First-principles data

cubic KCaCu<sub>2</sub>H<sub>6</sub> (Fm-3m)
functional: r2SCAN
theoretical density: 3.67 g/cm^3
E<sub>hull</sub> (compound itself excluded from the hull): 81 meV/atom
cohesive energy: 2.69 eV per atom
DOS at E<sub>F</sub>: 0.11 per eV per atom

hexagonal TbCuGeH<sub>2</sub> (P6<sub>3</sub>/mmc)
functional: PBEsol
theoretical density: 8.59 g/cm^3
DOS at E<sub>F</sub>: 0.05 per eV per atom

β-Ga<sub>2</sub>O<sub>3</sub> (C2/m)
functional: r2SCAN
theoretical density: 5.93 g/cm^3
E<sub>hull</sub> (compound itself excluded from the hull): -343 meV/atom
cohesive energy: 4.93 eV per atom
experiment: density = 5.88 g/cm³ (beta), cohesive energy = 4.94 eV per atom (heats of formation)

TlAgMn3Te4 (Ima2)
functional: r²SCAN+rVV10
theoretical density: 5.86 g/cm^3
E<sub>hull</sub> (compound itself excluded from the hull): 17 meV/atom
cohesive energy: 3.32 eV per atom

tetragonal WSiO<sub>4</sub> (I4<sub>1</sub>/amd), non-spin-polarized
functional: r²SCAN+U
theoretical density: 7.23 g/cm^3

Li3VO4 (I-42m)
functional: r²SCAN+U
theoretical density: 2.69 g/cm^3

Sr4HgSi (I4mm)
functional: r2SCAN
theoretical density: 4.32 g/cm^3
E<sub>hull</sub> (compound itself excluded from the hull): 128 meV/atom
cohesive energy: 2.36 eV per atom
DOS at E<sub>F</sub>: 0.44 per eV per atom

monoclinic AuS (C2/m)
functional: r²SCAN+rVV10
theoretical density: 8.82 g/cm^3
E<sub>hull</sub> (compound itself excluded from the hull): -65 meV/atom
cohesive energy: 3.53 eV per atom

La2O2(O2) (P-1)
functional: r²SCAN+rVV10
theoretical density: 5.27 g/cm^3
E<sub>hull</sub> (compound itself excluded from the hull): 114 meV/atom
cohesive energy: 6.39 eV per atom

AgCd2GaTe4 (I-42m)
functional: r²SCAN+rVV10
theoretical density: 5.86 g/cm^3
E<sub>hull</sub> (compound itself excluded from the hull): 6 meV/atom
cohesive energy: 2.76 eV per atom

CaPtSi (P213)
functional: r2SCAN
theoretical density: 6.85 g/cm^3
E<sub>hull</sub> (compound itself excluded from the hull): -34 meV/atom
cohesive energy: 5.22 eV per atom
DOS at E<sub>F</sub>: 0.18 per eV per atom

triclinic CoCr<sub>3</sub>RhO<sub>12</sub> (P-1)
functional: r²SCAN+U
theoretical density: 3.41 g/cm^3
E<sub>hull</sub> (compound itself excluded from the hull): 42 meV/atom

tetragonal Ca<sub>2</sub>LaGeN (P4/mbm)
functional: r2SCAN
theoretical density: 4.41 g/cm^3
E<sub>hull</sub> (compound itself excluded from the hull): -37 meV/atom
cohesive energy: 4.44 eV per atom
DOS at E<sub>F</sub>: 0.02 per eV per atom

orthorhombic CuNi<sub>6</sub>O<sub>12</sub> (Imm2)
functional: r2SCAN
theoretical density: 5.35 g/cm^3
E<sub>hull</sub> (compound itself excluded from the hull): 20 meV/atom
cohesive energy: 4.38 eV per atom
DOS at E<sub>F</sub>: 0.26 per eV per atom

orthorhombic Bi<sub>2</sub>O<sub>3</sub>F (Amm2)
functional: r²SCAN+rVV10
theoretical density: 8.15 g/cm^3
E<sub>hull</sub> (compound itself excluded from the hull): 172 meV/atom
cohesive energy: 3.84 eV per atom
DOS at E<sub>F</sub>: 0.25 per eV per atom

rhombohedral AuScO<sub>2</sub> (R-3m)
functional: r²SCAN+rVV10
theoretical density: 8.33 g/cm^3
cohesive energy: 5.89 eV per atom